Computed values

At the DFT (LDA) level, the (11-20) surface of Co2Pd (P-3m1) (5.3 Å film) shows a work function of 4.55 eV.